HSE06 predicts that the (11-20) surface of rhombohedral Hg3ZnTe4 (R3m, #160) (6.8 Å film) has an electron affinity of 3.82 eV. When bulk GeO2 (hexagonal, quartz type, P3121) is measured, the band gap is 6.6 eV. EV93 predicts that the (10-11) surface of alpha-quartz GeO2 (10.3 Å film) has a calculated band gap of 1.17 eV. PBEsol gives the (10-10) surface of ZrRhGa (P-62m) (6.2 Å film) a calculated band gap of 0.00 eV. LDA predicts that In2Ga4Te3Se3 (Cm) has a hole mass (harmonic mean over directions) of 0.340 m_e. HISS predicts that a free-standing 2D crystal of CaOBr has a calculated widest gap near the Fermi level of 5.661 eV and a calculated gap between filled and empty levels of 5.661 eV. HSE06 gives the (001) surface of monoclinic Fe3Si4 (C2/m, #12) (8.9 Å film) (remark: doubtful) a work function of 4.29 eV. HSE12 gives triclinic Rb3Ag3SbSe8 (P1, #1) (middle pair) (remark: doubtful: it includes the strain energy of another functional's geometry) an interaction energy of the pair (negative for attraction) of 0.227 eV. r²SCAN gives trigonal YCo2P2 (P-3m1, #164) a density of states within about 0.4 eV of the Fermi level of 0.641 states/eV per atom. HSE06 predicts that Cd replacing Ca in titanite-type CaGe2O5 (C2/c, #15) (25% Cd) has a lattice constant a of 6.588 Å, a lattice constant b of 8.753 Å, a lattice constant c of 6.925 Å, a mean distance from the doped site to its 7 nearest neighbours of 2.411 Å and a change in volume per atom of -0.159 %. OFR2 gives As replacing Au in β-Ti3Au (Pm-3n, #223) (1 in 8) a density of states within about 0.4 eV of the Fermi level of 1.023 states/eV per atom. OFR2 gives the (100) surface of tetragonal Mg6AuGa (I4/mmm, #139) (12.3 Å film) (remark: doubtful: it includes the strain energy of another functional's geometry) a surface energy of 0.69 J/m². PBEsol predicts that the (001) surface of cubic HoB12 (Fm-3m, #225) (7.4 Å film) has a largest spin moment on one atom of 3.564 μB.